Simulation summary

Compound & Space group & Theory & Remark & Heat of formation [eV atom⁻¹] \\
\hline
Sn$_{8}$InTlZn$_{6}$Ba$_{4}$ & I$\bar{4}$2m & r2SCAN+SOC & doubtful: it includes the strain energy of another functional's geometry & -0.44 \\